Simulation summary

formula; space group; system; method; result
ordered Ba0.5Sr0.5HfO3; Pmma, No. 51; -; r2SCAN meta-GGA; "mass density 7.95 g/cm3; energy relative to competing phases 11 meV per atom; cohesive energy per atom 7.00 eV/atom"
LiIrF4; P2/c, No. 13; no spin; r2SCAN meta-GGA; formation enthalpy -2.06 eV/atom
Cd2PtS4; Cmmm, No. 65; -; r²SCAN+rVV10; "elastic shear modulus 31 GPa; Young's modulus of elasticity 82 GPa"
Li2NdSn; Fm-3m; -; r2SCAN meta-GGA; "mass density 5.58 g/cm3; energy relative to competing phases 50 meV per atom; N(E_F) 0.31 per eV per atom"